First-principles data

* ditantalum nitride (Ta2N) (P-31m), V_N–B complex, the lowest of the inequivalent N sites, B next to 6 Ta: r2SCAN meta-GGA B vibrational energy ħω (lowest of three modes, frozen host lattice) 90 meV, intermediate ħω of the three localized B modes in a rigid host lattice 91 meV, highest vibrational mode energy ħω of B (host atoms fixed) 91 meV
* dinickel silicide (Ni2Si) (Pnma), interstitial B (B_i) diffusion, at the highest saddle for diffusion along [010], B next to 4 Ni and 2 Si: r2SCAN meta-GGA lower local-mode energy ħω_⊥ of boron transverse to the path (frozen host) 77 meV, higher B vibrational frequency ħω normal to the jump path in a rigid host lattice 101 meV